As1 B3 N2 (space group P3m1, trigonal), neutral boron on the arsenic site (B_{As}) (site 1 of 2), 48-atom cell
functional: TM
density of states within about 0.4 eV of the Fermi energy: 0.072 states/eV per atom

ordered Mg0.5Cd0.5Te (space group Pmn21, orthorhombic), (100)-oriented surface, 11.4 Å film
functional: HISS
ionization energy: 6.4 eV

MnP-type tungsten monophosphide (space group Pnma, orthorhombic), (110)-oriented surface, 7.0 Å film
functional: PBEsol
density of states within about 0.2 eV of the Fermi energy: 0.501 states/eV per atom

Hg3 Te7 Zn4 (space group P1, No. 1), boron replacing zinc (site 2 of 4), 1 out of 8
functional: r2SCAN
remark: doubtful
substitution energy: 3.5 eV

Mo3 Nb1 Ti2 (space group Amm2, orthorhombic), (010)-oriented surface, 4.4 Å film
functional: PET-OMat-S (machine-learned potential)
surface energy per unit area: 2.2 J/m^2

K2 Na2 S1 Se1 (space group P4mm, tetragonal), tellurium atom occupying a sulfur lattice site (Te_{S}), 1 in 4
functional: r2SCAN
a: 4.721 Å
c: 7.659 Å
average nearest-neighbor distance at the 4-coordinate dopant site: 3.061 Å
change in cell volume per atom: 4.225 %

Bi1 O4 Sc1 (space group P2/c, monoclinic), (001)-oriented surface, 8.0 Å film
functional: HSE06
surface energy per unit area: 1.3 J/m^2

Mg2 Pd3 Sb1 (space group P-3m1, trigonal), (10-10)-oriented surface, 11.7 Å film
functional: PBEsol
density of states within about 0.2 eV of the Fermi energy: 0.419 states/eV per atom